uncovered amorphous HfO2 surface, reaction Hf* + CH3OH(g) → Hf(OCH3)* + H* (on O) at a top Hf atom (originally bonded to 5 O), 1.19 nm^2 surface supercell by RPBE//r2SCAN+rVV10 (remark: not checked against measurements; one patch of a glass that a learned potential made) -> ligand-uptake reaction energy -1.45 eV
silicon-I, copper at a substitutional site (Cu_{Si}), net magnetization 1 μB (q = 0), 0 μB (q = -1) by r²SCAN (remark: the spin is unsure; the carrier changes its orbital on the way; other motions may carry the capture; such barriers missed their lab check, and real ones can be far lower) -> non-radiative electron-capture barrier by Marcus theory, starting from charge state 0 0.56 eV, Eb (Marcus), hole capture, q = -1 0.21 eV
Mo(110) (clean surface), C atom (bonded to 2 H, C and Ru; one of 2 alike) of intact adsorbed tricarbonyl(2,3-dimethylbutadiene)ruthenium, adsorbed at an areal density of 0.89/nm² by r2SCAN+rVV10 (remark: at best metastable, as a reacted form is lower) -> C-H bond distance 1.08 angstrom, C-C bond distance 1.42 angstrom, C-Ru bond distance 2.21 angstrom, vertical position with respect to the top non-H surface atom prior to adsorption 3.8 angstrom
gas-phase dissociative ionization e⁻ + Ir(MeCp)(cod) → Ir(cod)⁺ + MeCp + 2 e⁻, cod: 1,5-cyclooctadiene by B2GP-PLYP-D3(BJ)//ωB97X-D3(BJ) (remark: not checked against measurements) -> thermochemical reaction threshold ΔE(0 K) 11.02 eV
the gas-phase reaction CH2CCHCCH → CH2CCCCH + H by a collision-limit estimate on CCSD(T)//PBE0-D3(BJ) with Lindemann falloff (remark: not checked against measurements) -> log10(k_max / s⁻¹) at 300 °C in 100 Pa N2, with k_max an upper bound on the rate constant -15.2
amorphous-phase SiO2, reaction Si-O + H2S → Si-SH + H-O of one molecule with one Si-O bond, at one typical 1.62 Å bond of the attacked SiO4 unit, leaving O shared by 2 Si with a bond angle of 142°, transition-state values by r2SCAN+rVV10 (remark: a learned potential made the glass) -> imaginary-mode wavenumber with the rest of the host held rigid 304 cm⁻¹, Si(attacked)–O(leaving) distance 1.91 angstrom, Si–S distance (attacked atom to the molecule's S) 2.44 angstrom, distance between the S of the molecule and the transferred H 1.73 angstrom, distance between the leaving O and the transferred H 1.12 angstrom
dangling bond on an Al atom bonded to three N, near Si3N4/polar-Al0.25Ga0.75N interfaces, 0.7 Å into the Al0.25Ga0.75N from interface 1, the metal face, (0001), of Al0.25Ga0.75N against Si3N4, total charge 0, reaction: among the atoms of Al-H + HF, a step that breaks Al-H and N-H and forms H-H by r2SCAN + harmonic transition-state theory (remark: one path at one site in one model; a more direct path may be much lower; only H's modes are counted; no tunnelling; not checked against measurements) -> kf,H/kf,D at 125 °C 3.6, kf,H/kf,D at 400 °C 2.2, KIE (kH/kD) of the reverse reaction at 125 °C 2.7, KIE (kH/kD) of the reverse reaction at 400 °C 2.2
clean (2×2)-reconstructed InN(0001) with indium adatoms, reaction H2(g) → H* + H* (dissociative adsorption; H goes to the In adatom and H to the In rest atom) at an adatom and the nearest rest atom (bare In and bare In), periodic surface cell, 1.30 nm² by rev-vdW-DF2//r2SCAN+rVV10 (remark: not checked against measurements; its electronic state is in doubt; the path was followed in a higher electronic state) -> reaction energy relative to the separated reactants -0.50 eV